First-principles data

DFT (r2SCAN) run on Ca3Zr2O7 in Cmcm, (511) surface finished: surface energy σ = 1.25 J m⁻²
r²SCAN+rVV10 run on Cu8Si in I4/mmm, (100) surface finished: surface energy σ = 2.02 J m⁻²
DFT (r2SCAN) run on Hf₂NbIn in Cmcm, (110) slab finished: surface energy σ = 1.66 J m⁻²
r²SCAN+rVV10 run on Tl₂Ag₂GeTe₄ in P2/c, (101̄) slab (remark: perhaps lowered by a distortion) finished: surface energy σ = 0.21 J m⁻²
r²SCAN+rVV10 run on AgCuZnSiTe₄ in I4̄, (102) slab finished: surface energy σ = 0.45 J m⁻²
DFT (r2SCAN) run on CsPd₄Sb₁₂ in Im3̄, (110) slab finished: surface energy σ = 0.43 J m⁻²
r²SCAN+rVV10 run on AgMg₂AlS₄ in I4̄2m, (110) slab finished: surface energy σ = 0.76 J m⁻²
DFT (r2SCAN) run on Sc₄MgIn₃ in I4/mmm, (001) slab finished: surface energy σ = 1.40 J m⁻²
DFT (r2SCAN) run on La2NiSb in Pnma, (001) surface finished: surface energy σ = 0.84 J m⁻²
DFT (r2SCAN) run on CaZn₂As₂ in P3̄m1, (101̄2) slab finished: surface energy σ = 0.67 J m⁻²
r²SCAN+rVV10 run on LiAlSnSe₄ in I4̄, (101) slab (remark: may be polar) finished: surface energy σ = 0.61 J m⁻²
DFT (r2SCAN) run on ScNi₃Zn₉ in C2/m, (021) slab, nonmagnetic calculation finished: surface energy σ = 1.38 J m⁻²
DFT (r2SCAN) run on Y₂Co₁₇ in R3̄m, (101̄1) slab finished: surface energy σ = 2.03 J m⁻²
DFT (r2SCAN) run on FeCo₁₀B₃ in Fm3̄m, (100) slab finished: surface energy σ = 2.72 J m⁻²
DFT (r2SCAN) run on Hg₂ZnS₃ in Cc, (101) slab finished: surface energy σ = 0.33 J m⁻²
DFT (r2SCAN) run on Ag₂SiS₃ in Cc, (110) slab finished: surface energy σ = 0.30 J m⁻²